Computed values

Task: estimate the rev-vdW-DF2 result for the band of the O-H stretch of weakly hydrogen-bonded OH bonded to Si (the higher in wavenumber of 2 such; 4 modes per cell) at the reacting site after the step O-H* + MoOCl4 → O-MoOCl3* + HCl on (101) surface of α-cristobalite SiO2 with 4.9 Q³ silanols/nm² (1.6 nm² per periodic cell) (remark: not checked against measurements; the product may have lower forms).
Answer: integrated IR absorption intensity per cell, polarised along the surface normal 110 km/mol

Q: What does rev-vdW-DF2 give for the band of the rock of SiH3 bonded to Ge (2 modes per cell) at the reacting site after the step Si2H6(g) → SiH3* + SiH3* (at neighbouring atoms of two dimers in one row (bare Si and bare Ge)) on otherwise H-terminated Si(001)-2×1 (2.4 nm² per periodic cell) (remark: not checked against measurements; the product may have lower forms)?
A: The integrated IR absorption intensity per cell, polarised along the surface normal is 0.3 km/mol.

Task: estimate the rev-vdW-DF2 result for the band of the N-H stretch of weakly hydrogen-bonded NH bonded to two Si (one mode per cell) at the reacting site after the step N-H* + Si(nPr)Cl3 → N-Si(nPr)Cl2* + HCl on β-Si3N4(0001) with 6.0 NH2 and 6.0 NH per nm² (1.5 nm² cell) (remark: not checked against measurements; the product may have lower forms).
Answer: integrated IR absorption intensity per cell, polarised along the surface normal 15 km/mol